Simulation summary

compound & case & method & remark & bond length O-C [Å] & bond length O-Hf (to the surface) [Å] & height above the adsorbate-free surface's top heavy atom [Å] \\
\hline
fluorinated m-HfO$_2$(001) with 7.6 bridging F/nm² & O atom (in C2H5O; bonded to C, and to Hf of the surface) of reacted Si(OEt)4 (split into C6H15O3Si (on Hf and O) and C2H5O (on Hf)), adsorbate coverage of 0.95 per nm² & r²SCAN+rVV10 & one of several forms of this termination; the surface is metastable, as it has a lower form; other products may be lower & 1.41 & 1.93 & 0.9 \\